DFT results

Q: What does DFT-PBEsol give for GeSc2Se2Te2 in I-4m2 ((001)-plane biaxial strain: +2%)?
A: The calculated energy band gap is 0.35 eV.

Q: What does DFT-PBEsol give for VMnFe4 in P-6m2 ((0001)-plane biaxial strain: +3%) (remark: doubtful)?
A: The strain component in the direction normal to (0001) is -1.611 %.

Q: What does DFT-PBEsol give for PdPb2 in I4/mcm (+1.5% uniaxial strain along [001])?
A: The mean density of states in a window of roughly ±0.2 eV centred on EF is 0.517 states/eV per atom.

Q: What does PET-OMat-S (machine-learned potential) give for TaNbO5 in Pmn2_1 ((001)-plane biaxial strain: +3%)?
A: The E_strain is 16.70 meV per atom and the avg. in-plane stress (+ = tension) is 5.806 GPa.